According to r2SCAN with half a core hole, an O atom (neighbours Ga at 1.82 Å (which has 4 O), Zn at 1.95 Å (4 O), In at 2.09 Å (3 O); 2.6 Å from the defect) at an O vacancy (charge 0; the missing O was bonded to 1 In and 3 Zn; nearest metals In at 1.4 Å, Zn at 1.7 Å, Zn at 2.1 Å, Zn at 2.4 Å and Ga at 3.7 Å) in a-InGaZnO₄ model prepared by cooling at 270 K/ps (1 eV broadening, energy scale calibrated to ZnO's measured peak) (remark: not checked against measurements; a learned potential made the glass) has a peak cross-section of the O K-edge absorption (1st of 2 peaks) of 1.25 Mb and a peak cross-section of the O K-edge absorption (2nd of 2 peaks) of 0.54 Mb.
At the r2SCAN with half a core hole level, an O atom (neighbours Ga at 1.77 Å (which has 4 O), Ga at 1.85 Å (3 O), Zn at 2.20 Å (5 O); 3.14 Å from the defect) at an O vacancy (charge 0; the missing O was bonded to 2 Ga and 2 Zn; nearest metals Ga at 1.6 Å, Ga at 1.8 Å, Zn at 2.5 Å, Zn at 2.6 Å and Zn at 2.8 Å) in gallium zinc oxide (amorphous, 2 Ga per 1 Zn) (1 eV broadening, energy scale calibrated to ZnO's measured peak) (remark: not checked against measurements; a learned potential made the glass) shows a peak cross-section of the O K-edge absorption (1st of 3 peaks) of 0.69 Mb, a peak cross-section of the O K-edge absorption (2nd of 3 peaks) of 0.93 Mb and a peak cross-section of the O K-edge absorption (3rd of 3 peaks) of 0.92 Mb.
At the r2SCAN with a full core hole level, an O atom (neighbours Ga at 1.81 Å (which has 4 O), Ga at 1.89 Å (5 O), Ga at 2.03 Å (5 O); 2.26 Å from the defect) at an O vacancy (charge +2; the missing O was bonded to 3 Ga; nearest metals Ga at 2.2 Å, Ga at 2.5 Å, Ga at 2.6 Å, Ga at 3.1 Å and Zn at 3.1 Å) in gallium zinc oxide (amorphous, 5 Ga per 1 Zn) (1 eV broadening, energy scale calibrated to ZnO's measured peak) (remark: not checked against measurements; a learned potential made the glass) shows a peak cross-section of the O K-edge absorption (1st of 2 peaks) of 0.99 Mb and a peak cross-section of the O K-edge absorption (2nd of 2 peaks) of 0.81 Mb.
At the LAK with a full core hole on r2SCAN geometries level, an O atom (neighbours Ga at 1.81 Å (which has 4 O), Zn at 1.87 Å (4 O), Zn at 2.07 Å (5 O); 2.63 Å from the defect) at an O vacancy (charge +2; the missing O was bonded to 2 Ga and 2 Zn; nearest metals Ga at 2.2 Å, Zn at 2.4 Å, Zn at 2.5 Å, Ga at 2.6 Å and Ga at 3.2 Å) in gallium zinc oxide (amorphous, 1 Ga per 1 Zn) (1 eV broadening, energy scale calibrated to ZnO's measured peak) (remark: not checked against measurements; a learned potential made the glass) shows a peak cross-section of the O K-edge absorption (1st of 4 peaks) of 0.99 Mb, a peak cross-section of the O K-edge absorption (2nd of 4 peaks) of 0.47 Mb, a peak cross-section of the O K-edge absorption (3rd of 4 peaks) of 0.43 Mb and a peak cross-section of the O K-edge absorption (4th of 4 peaks) of 0.43 Mb.
At the LAK with a full core hole on r2SCAN geometries level, an O atom (of a hydroxyl; neighbours Ga at 1.86 Å (which has 4 O), In at 2.09 Å (6 O); H at 1.034 Å; 1.03 Å from the defect) at interstitial H (charge +1; as a hydroxyl; nearest metals Ga at 2.5 Å, Ga at 2.5 Å, In at 2.6 Å, Ga at 2.7 Å and In at 3.1 Å) in amorphous multicomponent oxide with In, Ga and Zn cations in a mole ratio of 2:2:1 (1 eV broadening, energy scale calibrated to ZnO's measured peak) (remark: not checked against measurements; a learned potential made the glass) shows a peak cross-section of the O K-edge absorption (1st of 4 peaks) of 0.68 Mb, a peak cross-section of the O K-edge absorption (2nd of 4 peaks) of 0.90 Mb, a peak cross-section of the O K-edge absorption (3rd of 4 peaks) of 1.37 Mb and a peak cross-section of the O K-edge absorption (4th of 4 peaks) of 0.62 Mb.
According to LAK with a full core hole on r2SCAN geometries, an O atom (neighbours Zn at 1.90 Å (which has 3 O), Zn at 1.97 Å (4 O), Zn at 2.02 Å (4 O), Zn at 2.05 Å (4 O); 2.74 Å from the defect) at an O vacancy (charge +2; the missing O was bonded to 1 Ga and 3 Zn; nearest metals Zn at 2.3 Å, Zn at 2.5 Å, Zn at 2.6 Å, Ga at 2.8 Å and Zn at 3.2 Å) in amorphous multicomponent oxide with In, Ga and Zn cations in a mole ratio of 1:3:6 (1 eV broadening, energy scale calibrated to ZnO's measured peak) (remark: not checked against measurements; a learned potential made the glass; includes a lasting rearrangement of the glass) has a peak cross-section of the O K-edge absorption (1st of 2 peaks) of 0.94 Mb and a peak cross-section of the O K-edge absorption (2nd of 2 peaks) of 0.95 Mb.
At the r2SCAN with a full core hole level, an O atom (of a hydroxyl; neighbours Ga at 1.89 Å (which has 5 O), Ga at 2.05 Å (5 O); H at 1.001 Å; 1.0 Å from the defect) at interstitial H (charge +1; as a hydroxyl; nearest metals Ga at 2.4 Å, Ga at 2.4 Å, Zn at 2.6 Å, Zn at 2.7 Å and In at 2.8 Å) in amorphous multicomponent oxide with In, Ga and Zn cations in a mole ratio of 1:2:1 (1 eV broadening, energy scale calibrated to ZnO's measured peak) (remark: not checked against measurements; a learned potential made the glass) shows a peak cross-section of the O K-edge absorption (1st of 2 peaks) of 0.97 Mb and a peak cross-section of the O K-edge absorption (2nd of 2 peaks) of 1.62 Mb.
At the r2SCAN with a full core hole level, an O atom (neighbours Ga at 1.86 Å (which has 4 O), In at 2.11 Å (5 O), In at 2.20 Å (6 O)) in amorphous multicomponent oxide with In, Ga and Zn cations in a mole ratio of 3:2:1 (defect-free, quenched sample 5, 1 eV broadening, energy scale calibrated to ZnO's measured peak) (remark: not checked against measurements; a learned potential made the glass) shows a peak cross-section of the O K-edge absorption (1st of 4 peaks) of 1.16 Mb, a peak cross-section of the O K-edge absorption (2nd of 4 peaks) of 0.90 Mb, a peak cross-section of the O K-edge absorption (3rd of 4 peaks) of 0.42 Mb and a peak cross-section of the O K-edge absorption (4th of 4 peaks) of 0.37 Mb.
At the r2SCAN with half a core hole level, an O atom (neighbours Ga at 1.83 Å (which has 4 O), Zn at 2.03 Å (5 O), In at 2.14 Å (5 O)) in amorphous multicomponent oxide with In, Ga and Zn cations in a mole ratio of 1:3:2 (defect-free, quenched sample 6, 1 eV broadening, energy scale calibrated to ZnO's measured peak) (remark: not checked against measurements; a learned potential made the glass) shows a peak cross-section of the O K-edge absorption (1st of 4 peaks) of 0.88 Mb, a peak cross-section of the O K-edge absorption (2nd of 4 peaks) of 0.96 Mb, a peak cross-section of the O K-edge absorption (3rd of 4 peaks) of 0.92 Mb and a peak cross-section of the O K-edge absorption (4th of 4 peaks) of 0.73 Mb.
At the LAK with a full core hole on r2SCAN geometries level, an O atom (of a hydroxyl; neighbours In at 2.08 Å (which has 5 O), In at 2.10 Å (5 O); H at 0.997 Å; 1.0 Å from the defect) at interstitial H (charge +1; as a hydroxyl; nearest metals Zn at 2.5 Å, In at 2.6 Å, In at 2.7 Å, In at 3.1 Å and Zn at 3.1 Å) in indium zinc oxide (amorphous, 2 In per 1 Zn) (1 eV broadening, energy scale calibrated to ZnO's measured peak) (remark: not checked against measurements; a learned potential made the glass; includes a lasting rearrangement of the glass) shows a peak cross-section of the O K-edge absorption (1st of 2 peaks) of 0.58 Mb and a peak cross-section of the O K-edge absorption (2nd of 2 peaks) of 1.24 Mb.
At the r2SCAN with half a core hole level, an O atom (neighbours Zn at 1.92 Å (which has 4 O), Zn at 2.01 Å (3 O), Zn at 2.07 Å (4 O), Zn at 2.13 Å (4 O); 2.49 Å from the defect) at an O vacancy (charge 0; the missing O was bonded to 1 In and 3 Zn; nearest metals In at 1.6 Å, Zn at 1.8 Å, Zn at 2.3 Å, Zn at 2.4 Å and Ga at 3.6 Å) in amorphous multicomponent oxide with In, Ga and Zn cations in a mole ratio of 1:1:2 (1 eV broadening, energy scale calibrated to ZnO's measured peak) (remark: not checked against measurements; a learned potential made the glass) shows a peak cross-section of the O K-edge absorption (1st of 4 peaks) of 1.34 Mb, a peak cross-section of the O K-edge absorption (2nd of 4 peaks) of 0.84 Mb, a peak cross-section of the O K-edge absorption (3rd of 4 peaks) of 0.66 Mb and a peak cross-section of the O K-edge absorption (4th of 4 peaks) of 0.51 Mb.
At the r2SCAN with a full core hole level, an O atom (neighbours Ga at 1.82 Å (which has 4 O), Zn at 1.99 Å (4 O), In at 2.09 Å (5 O); 2.85 Å from the defect) at an O vacancy (charge +2; the missing O was bonded to 2 In and 1 Ga; nearest metals In at 2.2 Å, Ga at 2.9 Å, Zn at 3.2 Å, In at 3.4 Å and Ga at 3.8 Å) in amorphous multicomponent oxide with In, Ga and Zn cations in a mole ratio of 2:1:1 (1 eV broadening, energy scale calibrated to ZnO's measured peak) (remark: not checked against measurements; a learned potential made the glass) shows a peak cross-section of the O K-edge absorption (1st of 3 peaks) of 1.06 Mb, a peak cross-section of the O K-edge absorption (2nd of 3 peaks) of 0.92 Mb and a peak cross-section of the O K-edge absorption (3rd of 3 peaks) of 0.44 Mb.